Computed values

[transition-state theory on HSE06-D3(BJ)//r²SCAN+rVV10] amorphous SiO2 with 4.1×10¹⁴ OH/cm², reaction O-H* + AlEt3 → O-AlEt2* + C2H6 (AlEt3 = triethylaluminium) at a full inhibitor layer of (dimethylamino)trimethylsilane (bound by SiMe3(NMe2) + H* → SiC3H9* + C2H7N; 2.8 per nm²), less one molecule per cell,, surface cell area 1.45 nm², p = 10 Pa (remark: not checked against measurements; one patch of a glass that a learned potential made; the slab has a lower form; with estimated vibrations): log10 of the net rate per site in s⁻¹, ignoring competing reactions (150 °C) = 2.0, log10 of the net rate per site in s⁻¹, ignoring competing reactions (250 °C) = 1.2, log10 of the net rate per site in s⁻¹, ignoring competing reactions (350 °C) = 0.6
[transition-state theory on r²SCAN+rVV10] clean Ru(0001), reaction Hhfac → C5HF6O2* + H* (by C-H scission; Hhfac = hexafluoroacetylacetone (enol)), surface cell area 1.01 nm², p = 10 Pa (remark: this method missed its lab check on sticking probabilities; assumes that the H is carried off): log10 of the net rate per site in s⁻¹, ignoring competing reactions (150 °C) = 4.2, log10 of the net rate per site in s⁻¹, ignoring competing reactions (250 °C) = 4.2, log10 of the net rate per site in s⁻¹, ignoring competing reactions (350 °C) = 4.2, log10 of the net rate per site in s⁻¹, ignoring competing reactions (450 °C) = 4.1
[transition-state theory on optB88-vdW//r²SCAN+rVV10] amorphous Si3N4 with surface densities of 4.3 NH2 and 4.3 NH per nm², reaction N-H* + HfCl4 → N-HfCl3* + HCl at a full inhibitor layer of CF3COOH (bound by CF3COOH + NH2* → C2O2F3* + NH3; 3.4 per nm²), surface cell area 1.16 nm², p = 10 Pa (remark: not checked against measurements; from a constrained structure, not a true saddle; its edge-sharing tetrahedra may be unusually reactive; one patch of a glass that a learned potential made; the slab has a lower form; with estimated vibrations): log10 of the net rate per site in s⁻¹, ignoring competing reactions (150 °C) = -5.5, log10 of the net rate per site in s⁻¹, ignoring competing reactions (250 °C) = -4.8, log10 of the net rate per site in s⁻¹, ignoring competing reactions (350 °C) = -4.3
[transition-state theory on optB88-vdW//r²SCAN+rVV10] bare TiN(100), reaction Ru(EtCp)(dmpd) → Ru(dmpd)* + EtCp* (Ru(EtCp)(dmpd) = (2,4-dimethylpentadienyl)(ethylcyclopentadienyl)ruthenium) at a full inhibitor layer of trimethoxy(propyl)silane (bound by Si(nPr)(OMe)3 → SiC5H13O2* + CH3O*; 1.7 per nm²), 1.78 nm² cell, gas at 10 Pa (remark: not checked against measurements; a product has no bond to the surface, and might desorb; a spectator ligand has slipped on or left its metal; from a constrained structure, not a true saddle; its electronic state is in doubt; the product can fall back, so it assumes a further step that takes 1 s; with estimated vibrations): log10 of the net rate per site in s⁻¹, ignoring competing reactions (150 °C) = -30.2, log10 of the net rate per site in s⁻¹, ignoring competing reactions (250 °C) = -24.7, log10 of the net rate per site in s⁻¹, ignoring competing reactions (350 °C) = -22.0